crystal  space group  method  ΔHf [eV/atom]  measured
FeSi-type RuSi  P2_13, #198  AM05  -0.74  RuSi (phase not stated): formation enthalpy -15.9 kcal/mol, or -0.345 eV/atom (298 K)
Au1 Na1 Te1  P4/nmm, #129  PET-OMAD-S (machine-learned potential)  -0.38  -
Ga1 In2 Sb3  P3m1, #156  PET-OMat-S (machine-learned potential)  -0.11  -
Al2 C3 Ti5  R-3m, #166  SevenNet-l3i5 (machine-learned potential)  -0.81  -